DFT results

Nb3MoRu2 [P4/mmm, tetragonal], uniaxial [001] strain of -1.5% | revTPSS (remark: doubtful: the k-mesh, or the interpolation on it, may be too coarse) | DOS within ~0.2 eV of EF 0.766 states/eV per atom